r²SCAN+SOC predicts that the (0 0 1) Sc1 Te1 Zr1 surface (P4/nmm) (film thickness 7.9 Å) (remark: doubtful: it includes the strain energy of another functional's geometry) has a surface energy γ of 1.09 J m⁻². r2SCAN predicts that the (10-10) Ga1 Hf6 P2 surface (P-62m) (film thickness 12.3 Å) has a surface energy γ of 1.91 J m⁻². r²SCAN+rVV10 gives the (10-10) Br3 Ni1 Rb1 surface (P63/mmc) (film thickness 6.3 Å) (remark: not the ground state) a surface energy γ of 0.20 J m⁻². PBEsol gives the (10-10) In3 La3 Rh2 surface (P-62m) (film thickness 19.8 Å) a surface energy γ of 1.08 J m⁻². PET-OMat-S (machine-learned potential) predicts that the (0 1 0) Lu2 S2 Te1 surface (Immm) (film thickness 13.1 Å) has a surface energy γ of 0.36 J m⁻². LDA predicts that the (1 0 0) As2 Mg1 Zr2 surface (P4/mbm) (film thickness 14.6 Å) (remark: doubtful: it includes the strain energy of another functional's geometry) has a surface energy γ of 1.65 J m⁻². PBEsol predicts that the (010) surface of BeZnTe2 (Pna21) (16.5 Å film) has a surface energy γ of 0.37 J m⁻². r2SCAN gives the (1 0 0) Co1 Ge2 surface (C2/m) (film thickness 10.8 Å) a surface energy γ of 1.11 J m⁻². vdW-DF-cx predicts that the (1 0 0) Ba2 In1 surface (Pnma) (film thickness 7.8 Å) (remark: doubtful: it includes the strain energy of another functional's geometry) has a surface energy γ of 0.77 J m⁻². PET-OMat-S (machine-learned potential) gives the (10-10) Al3 Ge2 Ni1 Y3 surface (P-62m) (film thickness 6.0 Å) a surface energy γ of 1.09 J m⁻². PBEsol predicts that the (1 1 0) Ag1 Al1 surface (P4/mmm) (film thickness 10.1 Å) has a surface energy γ of 1.12 J m⁻². MS-B86bl predicts that the (10-10) Pd1 Si1 Ti1 surface (P-62m) (film thickness 3.7 Å) (remark: doubtful: it includes the strain energy of another functional's geometry) has a surface energy γ of 2.10 J m⁻². HSE06 gives the (10-10) Ir1 Ni1 surface (R-3m) (film thickness 3.8 Å) (remark: doubtful: it includes the strain energy of another functional's geometry) a surface energy γ of 1.98 J m⁻². LDA predicts that the (11-20) ordered Cd0.25Zn0.75Se0.5Te0.5 surface (P3m1) (film thickness 6.3 Å) (remark: doubtful: it includes the strain energy of another functional's geometry) has a surface energy γ of 0.33 J m⁻². PBEsol predicts that the (001) surface of HfTi5In6 (Immm) (19.0 Å film) has a surface energy γ of 1.40 J m⁻². SevenNet-l3i5 (machine-learned potential) predicts that the (1 1 0) Ga1 S8 Ti2 V2 surface (Imm2) (film thickness 14.5 Å) has a surface energy γ of 0.25 J m⁻². vdW-DF3-opt1 predicts that the (11-20) Cu2 La1 Ni1 surface (R3m) (film thickness 8.2 Å) (remark: doubtful: it includes the strain energy of another functional's geometry) has a surface energy γ of 1.49 J m⁻². MACE-MPA-0 (machine-learned potential) gives the (1 1 0) Ir1 Ni1 Sc1 Y1 surface (F-43m) (film thickness 9.2 Å) a surface energy γ of 1.08 J m⁻². HSE06 gives the (1 1 0) Nb4 Rh1 Ta3 surface (P4/mmm) (film thickness 9.2 Å) (remark: doubtful: it includes the strain energy of another functional's geometry) a surface energy γ of 2.47 J m⁻². PBEsol predicts that the (010) surface of AgSn2As3 (Cc) (6.4 Å film) has a surface energy γ of 0.56 J m⁻². LDA gives the (0 1 0) Al1 In1 Si2 Sr3 surface (Imm2) (film thickness 9.5 Å) (remark: doubtful: it includes the strain energy of another functional's geometry) a surface energy γ of 1.03 J m⁻². BEEF-vdW predicts that the (1 1 0) Pt8 Ta1 surface (I4/mmm) (film thickness 17.7 Å) (remark: doubtful: it includes the strain energy of another functional's geometry) has a surface energy γ of 1.69 J m⁻². HSEsol gives the (1 1 0) W1 Zn3 Zr4 surface (P4/mmm) (film thickness 7.1 Å) (remark: doubtful: it includes the strain energy of another functional's geometry) a surface energy γ of 2.11 J m⁻². MACE-MPA-0 (machine-learned potential) predicts that the (1 0 1) Cu4 Ni2 Y1 surface (I4/mmm) (film thickness 7.6 Å) has a surface energy γ of 1.50 J m⁻². PBEsol predicts that the (1 1 1) C1 Sb2 Ti6 surface (Fm-3m) (film thickness 19.1 Å) has a surface energy γ of 1.52 J m⁻². r2SCAN predicts that the (0 1 0) As2 Pt2 Sr1 surface (P21/c) (film thickness 8.9 Å) (remark: doubtful: the cells may differ in a second way, such as a distortion that only some of them made, so their differences needn't come from the stated change) has a surface energy γ of 0.67 J m⁻². WC gives the (1 1 0) B2 RhGa surface (film thickness 10.6 Å) (remark: doubtful: it includes the strain energy of another functional's geometry) a surface energy γ of 1.40 J m⁻². r2SCAN predicts that the (0 0 1) As1 Ti2 surface (Pnma) (film thickness 12.2 Å) has a surface energy γ of 1.85 J m⁻². r2SCAN gives the (0 1 0) As1 Ga2 In2 N3 surface (Cm) (film thickness 3.4 Å) a surface energy γ of 0.50 J m⁻². r2SCAN predicts that the (0 0 1) Ba1 Se2 Zn1 surface (Pnma) (film thickness 7.6 Å) has a surface energy γ of 0.55 J m⁻². PBEsol gives the (1 1 0) Cr1 Mo1 Ta4 surface (P4/mmm) (film thickness 11.2 Å) a surface energy γ of 2.78 J m⁻². HSE12 predicts that the (11-20) Bi1 N2 S1 Ti4 surface (P-6m2) (film thickness 4.8 Å) (remark: doubtful: it includes the strain energy of another functional's geometry) has a surface energy γ of 1.41 J m⁻².